Simulation summary

formula, method, remark, result
cubic GeTe(100)/Pb2OClF(010) heterojunction, r2SCAN+rVV10 with HSE06 band edges, -, valence band discontinuity ΔE_v (positive if higher in GeTe) 2.71 eV; conduction band discontinuity ΔE_c (positive if higher in GeTe) -0.344 eV
"F-43m ZnSe(111)A on Fm-3m ThO2(111), fit 2", r2SCAN+rVV10, -, interfacial work of separation 1.14 J m⁻²; shortest distance across the interface 2.04 Å; interfacial dipole shift 1.01 eV
Sr(10-10) on a SrIn2P2(0001) substrate, r2SCAN+rVV10, this method failed a lab check: work of separation, interfacial work of separation 2.06 J m⁻²
AlGaAs2(100) [zincblende (110)] on a Pb3O4(100) substrate, r2SCAN+rVV10, -, interfacial work of separation 1.58 J m⁻²; shortest distance across the interface 1.72 Å; interfacial dipole shift -0.386 eV